Simulation summary

γ-TiH [P42/mmc] by r2SCAN -> interband contribution to ε2 at 3 eV 15, interband contribution to ε2 at 5 eV 3.7
TmWO4Br [P-1] by r2SCAN (remark: 4f levels left out) -> E_hull 0.0 meV/atom, ρ 6.79 g/cc, ΔEf with SOC -2.744 eV per atom
actinium scandium oxide AcScO3 [#74] by r2SCAN -> principal EFG component Vzz at the Sc site -1.06 ×10²¹ V/m², asymmetry parameter η of the Sc EFG tensor 0.07, unsigned quadrupole coupling constant (QCC) of Sc 5.62 MHz, frequency of the uppermost Sc NQR line 1.20 MHz, principal EFG component Vzz at the Ac site -25.0 ×10²¹ V/m², asymmetry parameter η of the Ac EFG tensor 0.77
double perovskite Ca2LaRuO6 by r2SCAN -> computed band gap 1.6 eV
zinc beryllium selenide Zn3BeSe4 [#215] by r2SCAN -> non-SOC r2SCAN band gap 2.48 eV
MnFe2 [Cmcm] by r2SCAN -> average on-site plus induced spin moment μs per Mn 3.69 μ_B
strontium cerium neptunium nitride Sr3Ce3NpN8 [#166] by r2SCAN -> electron DOS effective mass 11 mₑ, effective density of states in the conduction band at 300 K 9.6e+20 cm^-3, energy separation to the next conduction band of the same spin 0.00 eV, density-of-states mass md* for holes 16 mₑ, Nv at 300 K 1.5e+21 cm^-3, energy separation to the next valence band of the same spin 0.29 eV
C5H5NO3S [#14] by r2SCAN+rVV10 -> effective mass of electrons at an angle of 6° to the crystallographic a axis 1.1 mₑ, me* at 6° from the ab-plane normal 3.0 mₑ
RbLuCuTe3 [Cmcm] by r2SCAN+rVV10 -> DOS at EF with SOC 0.37 per eV per atom
C30H28S2 [#2] by r2SCAN+rVV10 -> electron effective mass 8.10 mₑ
SrCoPH [#129] by r2SCAN -> saturation magnetization 0.098 T, degree of spin polarisation at the Fermi energy 35 %
Sr2LaIn [P4mm] by r2SCAN -> total magnetic moment per atom 0.3 μ_B/atom